Simulation summary

Crystal & Space group & Method & Remark & Heat of formation [eV per atom] \\
\hline
Ti4AgC2Sb & P-6m2 & BLYP & doubtful: it includes the strain energy of another functional's geometry & -0.6 \\
Ca2AgMg & Amm2, No. 38 & MS-PBEl & - & -0.2 \\